Computed values

[HSE06] Ag3Be2F7 [I4/mmm], at 16 GPa: calculated minimum direct band gap = 3.125 eV
[PBEsol] InGeBi [Cm, No. 8], keeping the InGeSb lattice: K0 = 73 GPa
[PBEsol+U+SOC] Ca2PtCuAl4 [Amm2]: density of states within about 0.2 eV of the Fermi energy = 0.394 states/eV per atom
[PBEsol] AuInGeSe4 [I-4, No. 82]: calculated band gap = 0.4 eV
[DD-r2SCANH] KGaPbS4 [I-4], on the lattice of KGaSnS4: calculated minimum direct band gap = 3.180 eV
[SevenNet-l3i5 (machine-learned potential)] HfFeCu4 [F-43m, No. 216]: volume per atom = 13 A^3/atom
[PBEsol] ordered In0.5Ga0.5N [P3m1, No. 156]: elastic stiffness coefficient c33 = 308.4 GPa, elastic stiffness coefficient c44 = 57.74 GPa, Poisson's ratio (Hill) = 0.302, Vickers hardness HV from an empirical formula = 10.61 GPa, polycrystalline longitudinal sound velocity = 6.136 km/s, shear sound speed (polycrystalline) = 3.267 km/s
[HSE06] cubic TiS2 [Fd-3m]: calculated minimum direct band gap = 0.252 eV
[r2SCAN+D3(BJ)] C5H8NO3PS [P21/c, No. 14], at 1.5 gigapascals (remark: without LO-TO splitting): highest Γ-point phonon frequency = 3228 cm^-1
[PET-OMat-S+D3(BJ) (machine-learned potential)] Cs2Sb2TeSe3 [P1]: lowest optical-branch frequency at the BZ center (negative for an imaginary mode) = 20.76 cm^-1
[PBEsol] Ba2Ca2Sb2Se [I4/mmm, No. 139]: electron effective mass = 0.19 m_0
[r²SCAN] HfZr3Ti3Tl [P3m1]: density of states within about 0.4 eV of the Fermi energy = 1.053 states/eV per atom
[PBEsol] TaSnSe2 [P63/mmc, No. 194]: calculated band gap = 0.0 eV
[PBEsol] 4H-Ge [P63/mmc, No. 194]: elastic stiffness coefficient c44 = 39.09 GPa, Poisson's ratio (Hill) = 0.218, Vickers hardness HV from an empirical formula = 6.868 GPa, polycrystalline longitudinal sound velocity = 4.882 km/s, shear sound speed (polycrystalline) = 2.931 km/s, Debye temperature from elastic wave velocities = 340.5 K [measured: Ge (Fd-3m): microindentation hardness 800 kgf/mm² (single crystal), longitudinal speed of sound 5400 m/s (low frequency), transverse speed of sound 3.1 km/s (293 K), Debye temperature 360 K (approximate value); Ge (cubic, Fd-3m): Poisson's ratio 0.278]
[HSE06+D3(BJ)] Bi3InSe6 [R-3m, No. 166], R-3m-ordered, unlike-pair fraction 17% (remark: doubtful: it includes the strain energy of another functional's geometry): energy difference ΔE with respect to the R3m ordered configuration = 0.546 meV/atom
[r²SCAN] CuAu5 [C2/m, No. 12]: mean distance between the copper site and the 12 closest atoms = 2.815 Å